Simulation summary

crystal	symmetry	system	theory	remark	result
one CO molecule on free-standing graphene with a six-atom hole (one ring) whose 6 rim atoms are replaced by O	-	-	r2SCAN+rVV10	r2SCAN+rVV10 missed its lab check on the few such cases measured	energy relative to the free gas (at the transition state for passing through) 0.017 eV; adsorption energy (in its physisorption well, negative if bound) -0.146 eV; barrier to pass through the sheet from its physisorption well 0.163 eV
β-Si₃N₄(0001) surface with 6.0 NH₂ groups and 6.0 NH groups per nm²	-	etch step (*N)2(*NH)SiBr + HF(g) + H2O(g) → (*N)2SiBrF···*NH2 + H2O(g) (HF adding across the Si-N back bond (to *NH), with H2O as the proton's relay), computational cell spanning 1.50 nm² in the surface plane	r2SCAN+rVV10	-	highest occupied level of the slab (before the step, relative to vacuum) -4.57 eV; lowest unoccupied level of the slab (before the step, relative to vacuum) -0.64 eV
4H-CSi	P6₃mc	F substitutional on C (FC), 4H polytype, charge 0, spin 1/2, on the quasi-cubic site of C, about Cs symmetry, nucleus: Si with 4 C at 1.88 to 1.89 Å, 4.93 Å from the atom with the most spin, mean of 2 alike	DD-PBE0 on HSE06 geometries	the isotropic part lacks core polarization	isotropic ²⁹Si hyperfine coupling a -21.8 MHz; axial ²⁹Si hyperfine coupling b (A∥ = a + 2b) -1.18 MHz
gas-phase reaction Ga(NEt2)3 → GaH(NEt2)2 + EtN=CHMe	-	-	transition-state theory on CCSD(T)//PBE0-D3(BJ)	not checked against measurements	log10 of the high-pressure rate constant in s⁻¹ (200 °C) -6.0; log10 of the high-pressure rate constant in s⁻¹ (300 °C) -2.6; log10 of the high-pressure rate constant in s⁻¹ (400 °C) -0.3
monoclinic gallium(III) oxide	-	technetium-for-gallium substitution, in its lowest form at each charge	r²SCAN	not checked against measurements	transition level above valence band (+1/0) 2.88 eV; pressure coefficient of the transition level's height above the valence band (+1/0) 8 meV/GPa; pressure coefficient of the transition level's depth below the conduction band (+1/0) 38 meV/GPa
gas-phase reaction TeMe(SiH3) → TeMe + SiH3	-	-	ωB97M-V//PBE0-D3(BJ)	spin-orbit coupling is treated only roughly	bond dissociation enthalpy at 298 K 252.8 kJ/mol; Gibbs energy of reaction at 298 K and 1 bar 211 kJ/mol; Gibbs energy of reaction at 500 K and 1 bar 181 kJ/mol; Gibbs energy of reaction at 700 K and 1 bar 151 kJ/mol
unsupported 8-cation-layer (011) slab cleaved from ferroelectric o-HfO₂ (Pca21)	-	polar axis [001], (1×2) surface cell of 74 Å² with 1 × (F⁻ adsorbed on the P+ surface, F substituted for O on the P− surface)	r2SCAN+rVV10	not checked against measurements	change from the bulk in the spacing between cation layers 7 and 8 (counted from the polarization's positive face) -13.9 %
ZrO₂ in the tetragonal P42/nmc structure with La replacing 6.25% of the cations, charge-balanced by vacancies on 1.56% of the O sites	-	Zr₃₀La₂O₆₃ SQS supercell, one configuration, matched to the polar phase's (111) plane at 0% biaxial strain, own lowest-energy orientation	r²SCAN	not checked against measurements	shortest edge of the pseudocubic cell 5.137 Å; middle edge of the pseudocubic cell 5.142 Å; longest edge of the pseudocubic cell 5.264 Å